At the PET-OMat-S (machine-learned potential) level, Al$_{3}$Cu$_{2}$Ni (P4/mmm) shows an elastic constant C44 of 87.29 GPa and a Poisson's ratio (Hill average) of 0.358.
According to EAM (force field), Al$_{4}$Cu$_{2}$Co (R$\bar{3}$m) (remark: doubtful: it relaxed to a cell whose proportions differ from the given one's by over 8%) has an elastic constant C44 of 32.87 GPa, a Poisson's ratio (Hill average) of 0.336, a longitudinal speed of sound in a polycrystal of 5.473 km/s, a transverse speed of sound in a polycrystal of 2.724 km/s and an elastic Debye temperature of 372.9 K.
At the PET-OMAD-S (machine-learned potential) level, Au$_{5}$Ta (P4/mmm) shows an elastic constant C44 of 48.61 GPa, a Poisson's ratio (Hill average) of 0.414, a longitudinal speed of sound in a polycrystal of 3.327 km/s, a transverse speed of sound in a polycrystal of 1.277 km/s and an elastic Debye temperature of 167.8 K.
At the MEAM (force field) level, Pt$_{5}$Fe (P$\bar{6}$2m) shows an elastic constant C44 of 64.60 GPa, a Poisson's ratio (Hill average) of 0.371, a longitudinal speed of sound in a polycrystal of 4.356 km/s, a transverse speed of sound in a polycrystal of 1.970 km/s and an elastic Debye temperature of 271.0 K.
According to PET-MAD-S 1.6 (machine-learned potential), Cd$_{2}$KCsP$_{2}$ (P$\bar{3}$m1) has an elastic constant C44 of 15.17 GPa, a Poisson's ratio (Hill average) of 0.225, a longitudinal speed of sound in a polycrystal of 3.847 km/s, a transverse speed of sound in a polycrystal of 2.291 km/s and an elastic Debye temperature of 242.6 K.
According to PET-OMAD-S (machine-learned potential), V4Pt5Au (P4/mmm) has an elastic constant C44 of 95.11 GPa, a Poisson's ratio (Hill average) of 0.306, a longitudinal speed of sound in a polycrystal of 4.874 km/s, a transverse speed of sound in a polycrystal of 2.575 km/s and an elastic Debye temperature of 353.9 K.
At the PET-MAD-S 1.6 (machine-learned potential) level, Mo$_{3}$W$_{4}$C$_{7}$ (P$\bar{6}$m2) shows an elastic constant C44 of 184.4 GPa and a Poisson's ratio (Hill average) of 0.233.
At the PET-OMat-S (machine-learned potential) level, GaCu$_{2}$AsSe$_{4}$ (I$\bar{4}$2m) (remark: doubtful: the cell is unstable against strain in DFT) shows an elastic constant C44 of 2.99 GPa, a Poisson's ratio (Hill average) of 0.450, a longitudinal speed of sound in a polycrystal of 3.592 km/s, a transverse speed of sound in a polycrystal of 1.087 km/s and an elastic Debye temperature of 128.2 K.
According to MACE-MPA-0 (machine-learned potential), Sn$_{3}$Pd$_{2}$Y$_{3}$ (P$\bar{6}$2m) has an elastic constant C44 of 41.00 GPa, a Poisson's ratio (Hill average) of 0.347, a longitudinal speed of sound in a polycrystal of 3.750 km/s, a transverse speed of sound in a polycrystal of 1.815 km/s and an elastic Debye temperature of 210.3 K.
At the SevenNet-l3i5 (machine-learned potential) level, MgSr$_{4}$Ba$_{5}$ (P4/mmm) shows an elastic constant C44 of 9.70 GPa, a Poisson's ratio (Hill average) of 0.297, a longitudinal speed of sound in a polycrystal of 2.507 km/s, a transverse speed of sound in a polycrystal of 1.346 km/s and an elastic Debye temperature of 116.0 K.
At the PET-MAD-S 1.6 (machine-learned potential) level, NbTi$_{3}$C$_{2}$N$_{2}$ (R3m) shows an elastic constant C44 of 180.3 GPa, a Poisson's ratio (Hill average) of 0.244, a longitudinal speed of sound in a polycrystal of 8.823 km/s, a transverse speed of sound in a polycrystal of 5.132 km/s and an elastic Debye temperature of 781.8 K.
According to MACE-MPA-0 (machine-learned potential), Ti$_{5}$Nb$_{3}$C$_{8}$ (R3m) has an elastic constant C44 of 217.9 GPa and a Poisson's ratio (Hill average) of 0.225.
At the PBEsol level, ZnYMgCa (F$\bar{4}$3m) shows an elastic constant C44 of 35.79 GPa, a Poisson's ratio (Hill average) of 0.256, a longitudinal speed of sound in a polycrystal of 4.518 km/s, a transverse speed of sound in a polycrystal of 2.588 km/s and an elastic Debye temperature of 292.8 K.
According to PET-OMat-S (machine-learned potential), Ga$_{3}$CuBa (I4mm) has an elastic constant C44 of 36.21 GPa, a Poisson's ratio (Hill average) of 0.268, a longitudinal speed of sound in a polycrystal of 3.741 km/s, a transverse speed of sound in a polycrystal of 2.106 km/s and an elastic Debye temperature of 249.1 K.
According to PET-OMAD-S (machine-learned potential), SnHgS (P3m1) has an elastic constant C44 of 14.52 GPa, a Poisson's ratio (Hill average) of 0.367, a longitudinal speed of sound in a polycrystal of 2.420 km/s, a transverse speed of sound in a polycrystal of 1.108 km/s and an elastic Debye temperature of 127.9 K.
At the Stillinger-Weber (force field) level, Cd6S2Se3Te (P31m) shows an elastic constant C44 of 29.45 GPa, a Poisson's ratio (Hill average) of 0.254, a longitudinal speed of sound in a polycrystal of 4.175 km/s, a transverse speed of sound in a polycrystal of 2.399 km/s and an elastic Debye temperature of 262.4 K.
At the SevenNet-l3i5 (machine-learned potential) level, Nb8Pt (I4/mmm) shows an elastic constant C44 of 6.94 GPa, a Poisson's ratio (Hill average) of 0.455, a longitudinal speed of sound in a polycrystal of 4.686 km/s, a transverse speed of sound in a polycrystal of 1.341 km/s and an elastic Debye temperature of 173.3 K.
At the PET-MAD-S 1.6 (machine-learned potential) level, WRb$_{2}$ClBr$_{5}$ (I4mm) shows an elastic constant C44 of 10.61 GPa, a Poisson's ratio (Hill average) of 0.284, a longitudinal speed of sound in a polycrystal of 2.235 km/s, a transverse speed of sound in a polycrystal of 1.228 km/s and an elastic Debye temperature of 129.5 K.
According to MACE-MPA-0 (machine-learned potential), CoTi$_{3}$Zr$_{3}$S$_{2}$ (P$\bar{6}$2m) has an elastic constant C44 of 78.33 GPa, a highest zone-centre vibration of the computed cell of 262.5 cm⁻¹, a Poisson's ratio (Hill average) of 0.326, a longitudinal speed of sound in a polycrystal of 6.143 km/s, a transverse speed of sound in a polycrystal of 3.123 km/s and an elastic Debye temperature of 411.7 K.
According to PET-OMat-S (machine-learned potential), VCr2Mn (I4/mmm) has an elastic constant C44 of 87.74 GPa, a Poisson's ratio (Hill average) of 0.283, a longitudinal speed of sound in a polycrystal of 6.921 km/s, a transverse speed of sound in a polycrystal of 3.810 km/s and an elastic Debye temperature of 556.9 K.
According to MACE-MPA-0 (machine-learned potential), Mn$_{3}$BaAs$_{3}$ (P6$_{3}$/m) has an elastic constant C44 of 33.23 GPa, a Poisson's ratio (Hill average) of 0.273, a longitudinal speed of sound in a polycrystal of 3.867 km/s, a transverse speed of sound in a polycrystal of 2.160 km/s and an elastic Debye temperature of 262.2 K.
According to MACE-MPA-0 (machine-learned potential), Al2B3P4As (R3m) has an elastic constant C44 of 41.78 GPa, a Poisson's ratio (Hill average) of 0.291, a Vickers hardness (empirical estimate) of 7.463 GPa, a longitudinal speed of sound in a polycrystal of 7.386 km/s, a transverse speed of sound in a polycrystal of 4.011 km/s and an elastic Debye temperature of 535.3 K.
According to PET-OMat-S+D3(BJ) (machine-learned potential), AgAlSe2 (P-4m2) has an elastic constant C44 of 19.27 GPa, a Poisson's ratio (Hill average) of 0.375, a longitudinal speed of sound in a polycrystal of 4.023 km/s, a transverse speed of sound in a polycrystal of 1.799 km/s and an elastic Debye temperature of 208.9 K.
According to MACE-MPA-0 (machine-learned potential), Pt3Pd2Cu (P-3m1) has an elastic constant C44 of 48.15 GPa, a Poisson's ratio (Hill average) of 0.355, a longitudinal speed of sound in a polycrystal of 4.248 km/s, a transverse speed of sound in a polycrystal of 2.012 km/s and an elastic Debye temperature of 273.5 K.
At the SevenNet-0 (machine-learned potential) level, LaRh2CoGa4 (R-3m) shows an elastic constant C44 of 27.85 GPa, a Poisson's ratio (Hill average) of 0.379, a longitudinal speed of sound in a polycrystal of 4.200 km/s, a transverse speed of sound in a polycrystal of 1.851 km/s and an elastic Debye temperature of 241.8 K.
At the PET-OMat-S (machine-learned potential) level, AlNiHf$_{4}$ (P4/mcc) shows an elastic constant C44 of 41.39 GPa, a Poisson's ratio (Hill average) of 0.386, a longitudinal speed of sound in a polycrystal of 3.589 km/s, a transverse speed of sound in a polycrystal of 1.546 km/s and an elastic Debye temperature of 194.5 K.
At the PET-OMat-S (machine-learned potential) level, Ni$_{3}$CaSr (P3m1) shows an elastic constant C44 of 5.33 GPa and a Poisson's ratio (Hill average) of 0.296.
At the PBEsol level, AlNiIrZr (F$\bar{4}$3m) shows an elastic constant C44 of 68.11 GPa, a Poisson's ratio (Hill average) of 0.402, a longitudinal speed of sound in a polycrystal of 4.923 km/s, a transverse speed of sound in a polycrystal of 1.994 km/s and an elastic Debye temperature of 273.1 K.
According to MACE-MPA-0 (machine-learned potential), Rb2NaAs (P63/mmc) has an elastic constant C44 of 8.30 GPa, a Poisson's ratio (Hill average) of 0.239, a longitudinal speed of sound in a polycrystal of 2.658 km/s, a transverse speed of sound in a polycrystal of 1.557 km/s and an elastic Debye temperature of 153.8 K.
At the PET-OMat-S (machine-learned potential) level, Ti4CoCu3 (I4mm) shows an elastic constant C44 of 79.89 GPa, a Poisson's ratio (Hill average) of 0.308, a longitudinal speed of sound in a polycrystal of 5.690 km/s, a transverse speed of sound in a polycrystal of 2.996 km/s and an elastic Debye temperature of 413.3 K.
According to PET-OMAD-S (machine-learned potential), CaSnN2 (R-3m) has an elastic constant C44 of 83.48 GPa, a Poisson's ratio (Hill average) of 0.241, a longitudinal speed of sound in a polycrystal of 6.744 km/s, a transverse speed of sound in a polycrystal of 3.941 km/s and an elastic Debye temperature of 554.7 K.
At the MEAM (force field) level, Ni$_{3}$Fe$_{2}$Mn (P4/nmm) shows an elastic constant C44 of 80.15 GPa and a Poisson's ratio (Hill average) of 0.328.